Calculated properties

## tetragonal CaRu2GeP (space group No. 107)
PET-OMat-S (machine-learned potential) results
compression modulus: 112 GPa

## rhombohedral Pb3CdS2Se2 (space group No. 160), under +2.4% shear between [11-20] and [1-100]
HSE06 results
frequency of the lowest Γ-point optical mode (negative values denote imaginary frequencies): 24.39 cm⁻¹